First-principles data

[r2SCAN+rVV10] wurtzite GaN (0001) slab model (space group P63mc, 7 cation layers, no substrate), 2×2 supercell, 3 OH⁻ added on the face P points toward and 3 H⁺ on the opposite face, 1 substitutional Al_Ga per 35 Å² in the outermost cation layer of the face P points toward (remark: not checked against measurements): solution energy (taking up wurtzite AlN and giving off wurtzite GaN) = -0.473 eV per Al
[one-shot HSE06 on r2SCAN+rVV10 orbitals and geometries] isolated slab with 6 metal-atom layers built from bulk P21/c HfO₂ in the (1̄11) orientation, with 2 H2O taken up on each face, doped with 1 Al for Hf and 1 interstitial H per 44 Å² cell, dopants in the outermost cation layer (remark: not checked against measurements): dissolution energy of aluminium from α-alumina and H₂O, with monoclinic HfO₂ as by-product = 0.367 eV per Al
[r2SCAN+rVV10] isolated slab with 6 metal-atom layers built from bulk P21/c ZrO₂ in the (111) orientation, bare slab, 2 Al_Zr + 1 V_O per 49 Å² cell, Al in the topmost cation layer (remark: not checked against measurements): solution energy relative to corundum and monoclinic ZrO₂ = 0.685 eV per Al, doping-induced change in the vacuum level difference (dopant-side surface minus opposite surface) = 0.28 eV